When rhombohedral Y6SeO12 (#148) is calculated with r2SCAN, the electron mass (in the ab plane) is 0.97 m_e and the electron mass (along c) is 1.6 m_e.
When monoclinic UHo2K2S6 (#12) is calculated with r2SCAN+rVV10, the electron mass (at 3° from a) is 14 m_e and the electron mass (along b) is 24 m_e.